Simulation summary

We ran DFT (PBEsol) on CdMg$_2$Se$_3$ in Immm (remark: without LO-TO splitting) and found that its highest-frequency Γ mode without LO–TO splitting is 232 1/cm.